DFT results

Q: What does DD-PBE0 on HSE06 geometries give for a complex of an Al dopant on a Ga site and interstitial N in hexagonal GaN (charge +2, spin 1/2, about C1 symmetry, nucleus: Ga with 4 N at 1.88 to 2.12 Å, 2.62 Å from the atom with the most spin)?
A: The nuclear quadrupole coupling constant (NQCC) of gallium-69 is 80.2 MHz and the Voronoi atomic spin population ρ is 0.022 electrons.

Q: What does HSE06 give for F on O's site next to a vacancy of Ga in β-Ga2O3 (C2/m) (charge 0, spin 1, on the Ga site with 4 O at a mean 1.84 Å and the O site with 3 Ga at a mean 1.91 Å, about C1 symmetry, nucleus: Ga with 4 O at 1.83 to 1.86 Å, 6.23 Å from the atom with the most spin)?
A: The nuclear quadrupole coupling constant (NQCC) of gallium-69 is -21.4 MHz, the EFG asymmetry parameter η is 0.14, the Voronoi atomic spin population ρ is -0.005 electrons, the atomic s spin population ρs (PAW sphere) is -0.003 electrons, the site-projected net spin of p character (PAW sphere) is -0.006 electrons and the d-projected spin magnetization within the atom's PAW sphere is 0.003 electrons.